the reaction Al(N(CH3)2)2(acac)* → Al(N(CH3)2)2* + acac* on Al-terminated θ-CuAl2(001), acac: acetylacetonate by rev-vdW-DF2 (remark: the surface itself rearranges; DFT didn't follow the whole path) -> length of the breaking Al-O bond in the transition state 1.78 Å, TS imaginary mode frequency with a frozen slab (absolute value) 128 cm⁻¹, ΔZPE‡ (forward) -0.01 eV